Formula  Space group  System  Functional  Remark  Result
3C-silicon carbide  -  Sr_C center, charge state +4, free-carrier scattering neglected  HSE06 (partly with r²SCAN force constants) + T-matrix and Boltzmann transport  the same calculation in r2SCAN missed its lab check on dopants that give free carriers; the defect's scattering is probably a little low; rough, as it's largely extrapolated to long waves; from a small supercell, whose images affect the defect strongly; rough, as an atom is too loosely held to be harmonic  lattice part of the thermal conductivity at room temperature with 1 × 10²¹ defects per cm³ 35.6 W/(m K)
beta-Ga2O3  C2/m  As on O's site, threefold (two tetrahedral Ga neighbors) O site, charge +1, no free-carrier scattering, 1e20 defects/cm³, averaged over directions  PBEsol (partly with r²SCAN force constants) + T-matrix and Boltzmann transport  the same calculation in r2SCAN missed its lab check on dopants that give free carriers  lattice thermal conductivity κL at room temperature in the mass-only approximation for defect scattering 16.0 W/(m K)
carbon  #227  La_C center, q = -1, defect density 1×10²⁰ cm⁻³, without phonon-carrier scattering  r²SCAN + T-matrix and Boltzmann transport  this method missed its lab check on dopants that give free carriers  lattice thermal conductivity κL at room temperature in the mass-only approximation for defect scattering 512 W/(m K); lattice thermal conductivity κL at room temperature including only the force-constant perturbation of the defect 529 W/(m K)
zinc-blende aluminum arsenide  -  C_Al center, q = +1, defect density 1×10²⁰ cm⁻³, without phonon-carrier scattering  r²SCAN + T-matrix and Boltzmann transport  this method missed its lab check on dopants that give free carriers  lattice thermal conductivity κL at room temperature in the mass-only approximation for defect scattering 91.2 W/(m K)